Simulation summary

corundum (alumina), (N<sub>O</sub> + Cl<sub>O</sub>) complex, charge +1, spin 1/2, about C1 symmetry, nucleus: Cl with 4 Al at 2.15 to 2.32 Å, part of the defect, 2.61 Å from the atom with the most spin / HSE06 (remark: the isotropic part lacks core polarization; in a test radical the isotropic part was over 25% off the all-electron value) / isotropic part of the ³⁵Cl hyperfine interaction 35.2 MHz / b(³⁵Cl) (with A∥ = a + 2b) 10.4 MHz